bare AlN(10-10), C atom (in CH3; bonded to 3 H, and to Al of the surface) of reacted AlMe3 (split into C2H6Al (on Al and N) and CH3 (on Al)), coverage 1.08 per nm² by HSE06 ΔSCF on r2SCAN+rVV10 geometries (remark: its lab check passed, but had no case like this; other products may be lower) => core-level C 1s binding energy (from the vacuum level of the adsorbate-free surface, calibrated to one measured line) 287.76 eV
H_i defect in amorphous In-Ga-Zn oxide, cation ratio In:Ga:Zn = 3:2:1, 174-atom sample no. 5 by HSE06 (relaxed in HSE06) (remark: a learned potential made the glass; not checked against measurements; the RPA puts such levels lower in energy) => transition level below conduction band (+1/-1, between each charge's most stable site, counting only the hydride at -1) -0.92 eV, transition level below conduction band (+1/-1, between each charge's most stable site) -0.48 eV
clean Si(100)-p(2×2) with buckled dimers, Cl atom (bonded to Ta, and to Si of the surface; one of 2 alike) of intact adsorbed TaCl5, coverage 0.85 per nm² by PBEsol ΔSCF on r2SCAN+rVV10 geometries (remark: not checked against measurements; partly dissociated, with a bond stretched by over 18%; at best metastable, as a reacted form is lower) => core-level Cl 2p3/2 binding-energy shift (relative to Cl bonded to Ta in gaseous TaCl5, 2.27 Å from its heavy neighbour) -1.87 eV
low-density amorphous InGaZnO₄ (4.75 g/cm³), In atom (bonded to 5 O; 3.46 Å from the defect) at an O vacancy holding one H (charge +1; as H on metal; the missing O was bonded to 2 In and 1 Ga; nearest metals Ga at 1.8 Å, In at 2.3 Å, In at 2.7 Å, Zn at 3.2 Å and In at 3.5 Å) by r2SCAN (remark: not checked against measurements; a learned potential made the glass; without the cell's charged background, about 0.2 eV higher per unit of positive charge; with the core hole its sign may differ) => initial-state In 1s binding-energy shift (relative to its element's mean in the defect-free film) 0.19 eV, initial-state In 1s binding-energy shift (relative to the same atom without the defect) 0.15 eV
splitting of Ru(CO)₄* into Ru(CO)₃* and CO* on the (0001) face of ruthenium with preadsorbed oxygen at 7.9 × 10¹⁴ cm⁻², 1.02 nm² cell by r2SCAN+rVV10//rev-vdW-DF2 (remark: the same calculation in rev-vdW-DF2 missed its lab check on clean surfaces' barriers; the clean surface's value is doubtful) => energy of the transition state less that on the clean surface, both relative to the gas 1.50 eV
pristine TiN(100), reaction [C4H7O]* + Mo(NtBu)2(NMe2)2 → NMe2* + [C4H7O]Mo(NtBu)2(NMe2)* (Mo(NtBu)2(NMe2)2 = bis(tert-butylimido)bis(dimethylamido)molybdenum) at a full inhibitor layer of butanal (bound by butanal → C4H7O* + ½ H2; 5.6 per nm²), less one molecule per cell,, 1.78 nm² cell, gas at 10 Pa by transition-state theory on rev-vdW-DF2//r2SCAN+rVV10 (remark: not checked against measurements; an unconfirmed saddle; with estimated vibrations) => Arrhenius activation energy of the reaction from the adsorbed state (250 °C) 2.45 eV, log10 of the rate constant of the reaction from the adsorbed state in s⁻¹ (250 °C) -15.0, log10 of the reaction probability per collision (250 °C) -29.5
transition state of the gas-phase reaction HfCp2Cl2 + B(OH)(OSiH3)2 → Hf(OB(OSiH3)2)Cp2Cl + HCl, singlet path; second reactant: a molecular model of boron's hydroxyl; surface modeled: silica by ωB97X-D3(BJ) => magnitude of the imaginary frequency 174 cm-1, total Hirshfeld charge on the first reactant's atoms 0.07 e
N₂H₄* → 2 NH₂* on F-precovered Mo(110) (7.1 F/nm²), surface cell area 1.12 nm² by r2SCAN+rVV10//rev-vdW-DF2 (remark: the same calculation in rev-vdW-DF2 missed its lab check on clean surfaces' barriers; the layer rearranges into a higher form than its reference, and a lower one may exist; any barrier to entering the layer is left out) => energy of the transition state relative to the gas-phase reactant -1.48 eV
gas-phase dissociative electron attachment e⁻ + Si(vinyl)F → SiF + C2H3⁻ by CCSD(T)//ωB97X-D3(BJ) (remark: not checked against measurements) => thermochemical threshold energy at 0 K 2.99 eV
peroxide-type STH defect (q = +2) in a-InGaZnO (In/Ga/Zn = 1/1/2), on atoms within a few Å of an O site at the top of the valence band, originally bonded to Zn at 1.83 Å, Zn at 1.91 Å, Zn at 1.92 Å by HSE06 (remark: a learned potential made the glass; not checked against measurements, and a related check on crystals missed; a single hole may be bound too weakly; one site in one model) => effective correlation energy U 0.08 eV
the gas-phase dissociative electron attachment e⁻ + W(CO)5(OH2) → W(CO)4(OH2)⁻ + CO by PBE0-D3(BJ)//ωB97X-D3(BJ) (remark: not checked against measurements) => thermochemical threshold energy at 0 K 0.41 eV
α-cristobalite SiO2(101) with 4.9 single silanols per nm², intact adsorbed GaEt3, coverage 0.61 per nm² by r2SCAN on r2SCAN+rVV10 geometries => shift of the vacuum level by the adsorbate (relative to the adsorbate-free surface) 0.02 eV
gas-phase reaction [In(NHtBu)3]2 → 2 In(NHtBu)3 by ωB97M(2)//PBE0-D3(BJ) (remark: not checked against measurements) => dissociation enthalpy at 298 K 209.3 kJ/mol
F_O defect in a-In-Ga-Zn-O with a cation ratio of In:Ga:Zn = 5:1:6, at an O site originally bonded to Ga at 1.90 Å, Zn at 1.97 Å, In at 2.11 Å, Zn at 2.12 Å, Fermi level at the conduction band minimum, against ½F2 and ½O2 by HSE06 (relaxed in HSE06) (remark: a learned potential made the glass; not checked against measurements; one site in one model; includes a lasting rearrangement of the glass) => formation energy (charge -1) 1.11 eV
dissociative electron attachment to gas-phase C₅F₁₀O yielding F⁻ and (CF₃)₂CFC(O)CF₂, parent molecule: perfluoro(3-methyl-2-butanone) by PBE0-D3(BJ)//ωB97X-D3(BJ) (remark: not checked against measurements) => thermochemical threshold energy at 0 K 1.32 eV
interstitial Cu in amorphous La₂Si₂O₇, mean over cells' lowest sites by DD-PBE0 on r2SCAN geometries (remark: not checked against measurements; a learned potential made the glass) => transition level above valence band (+2/+1) 3.38 eV, transition level above valence band (+1/-1) 5.18 eV
gaseous CH3OCO by ωB97M-V//ωB97X-D3(BJ) (remark: not checked against measurements) => adiabatic ionization energy 7.31 eV
wurtzite AlN co-doped with Be (8.33% of cation sites) and Sn (8.33% of cation sites), stress-free, one quasi-random Al40Be4Sn4N48 cell by HSE06 => longitudinal sound speed along c at open circuit 10.10 km/s
self-trapped holes (peroxide, charge state +2) in amorphous Ga-Zn-O (Ga:Zn = 1:1), on atoms within a few Å of an O site at the top of the valence band, originally bonded to Zn at 1.89 Å, Zn at 1.90 Å, Zn at 1.91 Å by HSE06 (relaxed in HSE06) (remark: a learned potential made the glass; not checked against measurements, and a related check on crystals missed; one site in one model) => transition level below conduction band (+2/0) 2.43 eV, transition level above valence band (+2/0) 0.44 eV
a-MoO₃ with 4.1 OH/nm² (Mo native oxide model), reaction O-H* + MoOCl4 → O-MoCl4(OH)*, 1.46 nm² cell, gas at 10 Pa by transition-state theory on optB88-vdW//r2SCAN+rVV10 (remark: r2SCAN+rVV10 missed its lab check on sticking probabilities; an upper limit; from a constrained structure, not a true saddle; one patch of a glass that a learned potential made; the product can fall back, so it assumes a further step that takes 1 s; with estimated vibrations) => log10 of the net rate per site in s⁻¹, ignoring competing reactions (150 °C) -12.8, log10 of the net rate per site in s⁻¹, ignoring competing reactions (250 °C) -13.0, log10 of the net rate per site in s⁻¹, ignoring competing reactions (350 °C) -13.1, log10 of the net rate per site in s⁻¹, ignoring competing reactions (450 °C) -13.2
yttrium aluminum garnet (Y₃Al₅O₁₂), Mg at an interstitial site by HSE06 (remark: a lower state may be missing; this method missed its lab check on levels) => emission width at 300 K (hole capture at charge +1) 0.63 eV
InP (F4̄3m, no. 216), Te substituting for P at the (111) coherent twin boundary, a rotation twin, charge +1, relative to its site in the bulk on the polar fault's lower-energy side by HSE06 on r2SCAN geometries (VASP) (remark: not checked against measurements; uncertain by about 0.005 eV from the potential step across the fault) => site energy (1.3 Å from the fault's middle towards the cation face, in hexagonal stacking) -0.004 eV, site energy (2.1 Å from the fault's middle towards the anion face, in cubic stacking) 0.012 eV
cluster of 3 Co atoms on Cu(100), lowest form found, unreacted with the surface by RPBE (remark: the same calculation in r2SCAN+rVV10 missed its lab check) => binding energy per atom against isolated adatoms (positive if bound) 0.48 eV, energy to detach one atom as an isolated adatom 0.77 eV, energy per atom relative to the bulk metal 1.26 eV, binding energy per atom against free atoms (positive if bound) 3.09 eV
bixbyite In₂O₃ (Ia3̄, no. 206), C incorporated on the O sublattice by r2SCAN (remark: this charge state isn't settled) => distance from the C atom to its nearest neighbour, O (charge +3) 1.37 Å, displacement of the C atom from the lattice site (charge +3) 1.49 Å, distance from the C atom to its nearest neighbour, In (charge -1) 2.12 Å, displacement of the C atom from the lattice site (charge -1) 0.12 Å